Calculated properties

Crystal, Space group, Functional, Calculated band gap [eV]
HfZr3Se8, P1, PBE0@PBE, 1.93